Formula, Symmetry, Functional, Formation energy per atom [eV/atom]
Sc5Al3N8, R-3m, r2SCAN meta-GGA, -1.8